First-principles data

At the r2SCAN level, a threefold-coordinated Si with two C and one N neighbours and an unpaired dangling bond, near the nitrided SiO2/4H-SiC(11-20) interface (0.6 Å into the 4H-SiC from interface 2, total charge +1, reaction: Si-H + H on an anion → bare Si + H2) (remark: one path at one site in one model; the same calculation in HSE06 missed its lab check) shows an energy of the transition state relative to the neutral dangling bond alone, H2 in the gas and a hole at the valence edge of 4H-SiC of -0.82 eV and an energy of the final state relative to the neutral dangling bond alone, H2 in the gas and a hole at the valence edge of 4H-SiC of -1.14 eV.